DFT results

| Crystal | Theory | Interface spacing [angstrom] |
|---|---|---|
| Mo(110)/LiTaO3(10−10) (lithium niobate type) | r2SCAN+rVV10 | 1.55 |
| Pt(001)/YF3(010) (β-YF3 type) | r2SCAN+rVV10 | 2.44 |
| K(110)/Hf-terminated SrHfO3(101) (orthorhombic perovskite type) | r2SCAN+rVV10 | 1.90 |
| Ta(110) on ZrO2-ended BaZrO3(001) (cubic perovskite structure) | r2SCAN+rVV10 | 2.10 |
| NiAl(110)/Sn-terminated SrSnO3(010) (orthorhombic perovskite type) | r2SCAN+rVV10 | 1.72 |
| Cu(111)/BaO(110) (rock salt type) | r2SCAN+rVV10 | 2.59 |
| Cd(0001)/PdCoO2(01−12) (delafossite type) | r2SCAN+rVV10 | 2.00 |
| Mo(110)/Y2Si2O7(110) (thortveitite type) | r2SCAN+rVV10 | 1.99 |
| Ni(001)/Ga2O3(100) (β-gallia structure) | r2SCAN+rVV10 | 2.07 |
| Ni(111)/BaO-terminated BaZrO3(001) (cubic perovskite type) | r2SCAN+rVV10 | 2.38 |
| Ag(001)/Ga2O3(11−20) (corundum structure) | r2SCAN+rVV10 | 1.93 |
| Bi(0001) on Si3N4(10−10) (α-silicon nitride structure) | r2SCAN+rVV10 | 2.35 |
| Ti(0001)/Re-terminated ReB2(0001) (rhenium diboride type) | r2SCAN+rVV10 | 2.25 |
| Re(0001)/Al-terminated Ti2AlC(0001) (211 MAX type) | r2SCAN+rVV10 | 2.17 |
| Sb(0001)/HfO2(110) (polar orthorhombic hafnia structure) | r2SCAN+rVV10 | 2.61 |
| In(101)/TiO2(001) (brookite structure) | r2SCAN+rVV10 | 2.15 |